Calculated properties

Within PBE, Si4GeC3 [P-43m] (remark: doubtful) is found to have a density of states within about 0.4 eV of the Fermi level of 0.132 states/eV per atom.

Within PET-OMAD-S (machine-learned potential), Al<sub>2</sub>CS [R-3m, rhombohedral] is found to have an energy of formation of -0.4 eV/atom.

The (110) surface plane of FeGaMnPt [F-43m, cubic] (6.3 Å thick film) was studied in MACE-MPA-0 (machine-learned potential), where its surface energy equals 1.5 J/m2.

A silicon-on-gallium substitution (Si<sub>Ga</sub>) in GaIn<sub>2</sub>Te<sub>3</sub> [P-3m1, trigonal] (sublattice concentration 1/4) was studied in WC (remark: doubtful: it includes the strain energy of another functional's geometry), where its substitution energy equals 0.8 eV.